Calculated properties

| formula | space group | system | theory | remark | tantalum-181 hyperfine A-tensor principal value closest to zero [MHz] | ¹⁸¹Ta principal hyperfine constant of second-largest magnitude [MHz] | ¹⁸¹Ta hyperfine tensor principal value of largest magnitude [MHz] |
|---|---|---|---|---|---|---|---|
| baddeleyite (ZrO2) | - | nearest-neighbor Cl(O)–Ta(Zr) pair, charge +1, spin 1/2, on the O site with 3 Zr at a mean 2.09 Å, about C1 symmetry, nucleus: Ta with 6 O at 2.03 to 2.20 Å and 1 Cl at 2.37 Å, part of the defect and with the most spin | HSE06 hybrid DFT | transition-metal guests' couplings missed their lab check; much of the isotropic part may be the PAW potential's error; the PAW potential made test molecules' isotropic parts too large; the orbital term is left out, and may be large; the isotropic part lacks core polarization; in a test radical the isotropic part was over 25% off the all-electron value | -316 | -417 | -518 |
| ordered Hf0.5Zr0.5O2 | Pc, monoclinic | nearest-neighbor Ta(Hf)–H(i) pair, polar orthorhombic phase, Hf and Zr in alternate (001) planes, charge -1, spin 1/2, about C1 symmetry, nucleus: Ta with 1 H at 1.82 Å and 7 O at 2.01 to 2.75 Å, part of the defect and with the most spin | HSE06 hybrid DFT | transition-metal guests' couplings missed their lab check; much of the isotropic part may be the PAW potential's error; the PAW potential made test molecules' isotropic parts too large; the orbital term is left out, and may be large; the isotropic part lacks core polarization; in a test radical the isotropic part was over 25% off the all-electron value | -229 | -333 | -438 |